First-principles data

compound; system; theory; remark; molecular desorption activation energy from the local Arrhenius slope at 250 °C [eV]; log10 of the frequency factor for molecular desorption in s⁻¹ at 250 °C; log10 of the molecular desorption rate constant in s⁻¹ at 150 °C; log10 of the molecular desorption rate constant in s⁻¹ at 250 °C; log10 of the molecular desorption rate constant in s⁻¹ at 350 °C; log10 of the molecular desorption rate constant in s⁻¹ at 450 °C
amorphous HfO2 with 6.7 OH per nm² plus the O-MoO2Br* groups left by O-H* + MoO2Br2 → O-MoO2Br* + HBr; H2 adsorbed, surface cell area 1.19 nm²; transition-state theory on r²SCAN+rVV10; "not checked against measurements; one patch of a glass that a learned potential made"; 0.04; 13.1; 12.6; 12.7; 12.7; 12.7